First-principles data

Q: What does SevenNet-l3i5+D3(BJ) (machine-learned potential) give for Mg2Zn2CdSe4Te (Cm)?
A: The average volume per atom is 26.3 Å³/atom.

Task: estimate the r2SCAN result for Hg2SSe3TeZn3 (Pm, #6).
Answer: average volume per atom 25.9 Å³/atom

Q: What does PET-OMat-S (machine-learned potential) give for Cu2MnPb3Sc3 (Amm2, #38)?
A: The average volume per atom is 20.7 Å³/atom.

Task: estimate the PET-OMat-S (machine-learned potential) result for MoN6Sc5 (C2/m, #12).
Answer: average volume per atom 11.1 Å³/atom